First-principles data

r²SCAN predicts that Ag at the coincidence heterointerface formed by Ta-terminated trigonal Ta$_2$N(0001) and Cu(111) (substitutional solute on the Cu sublattice at 1.0 Å from the interfacial plane, 0.72 nm² per solute, 13:9 supercell matching, rotation 13.9°, in-plane strain in Ta$_2$N of -1.2% and -1.2%) (remark: not checked against measurements; an idealized interface, with no sites tried inside the Ta2N) has an E$_{seg}$ relative to a substitutional site in bulk Cu (negative if bound) of 0.14 eV.
RPBE gives Al at the Cu(111)/TiN(111) coincidence interface with Ti-terminated TiN (1 solute per 0.66 nm², 4:3 surface unit cell match, twist angle 30°, TiN strain -2.4% and -2.4%) (remark: not checked against measurements; an idealized interface, with no sites tried inside the TiN) a segregation energy at the preferred site with respect to the substitutional position in bulk Cu (negative = exothermic) of -0.15 eV.
r²SCAN predicts that Co-doped Σ11 (332)[1$\bar{1}$0] symmetric tilt grain boundary in fcc Cu (Cu-site substitution, d = 1.1 Å from the GB plane, GB area per solute 1.20 nm²) (remark: this method missed its lab check) has an E$_{seg}$ relative to a substitutional site in bulk Cu (negative if bound) of 0.06 eV.
r²SCAN gives P at the coincidence interface of Cu(111) with N-terminated WC-type TaN(0001) (substituting for Cu 2.9 Å from the interface plane, one solute atom per 0.66 nm², matched at 4:3 surface cells, rotated by 30°, TaN strained by -0.6% and -0.6%) (remark: not checked against measurements; an idealized interface, with no sites tried inside the TaN) an E$_{seg}$ relative to a substitutional site in bulk Cu (negative if bound) of 0.03 eV.
r²SCAN gives Ag at the Cu(111)/β-Si$_3$N$_4$(0001) coincidence interface (1 solute per 0.50 nm², 9:1 surface unit cell match, twist angle 0°, Si$_3$N$_4$ strain -0.3% and -0.3%) (remark: not checked against measurements; an idealized interface, with no sites tried inside the Si3N4) a segregation energy at the preferred site with respect to the substitutional position in bulk Cu (negative = exothermic) of -0.29 eV.
r²SCAN predicts that fluorine segregated at the Cu(111)∥Ru(0001) coincidence interface (substituting on the most compressed Cu site, one solute atom per 0.72 nm², matched at 13:12 surface cells, rotated by 16.1°, Ru strained by -2.7% and -2.7%) (remark: not checked against measurements; an idealized interface, with no sites tried inside the Ru) has an E$_{seg}$ relative to a substitutional site in bulk Cu (negative if bound) of 0.00 eV.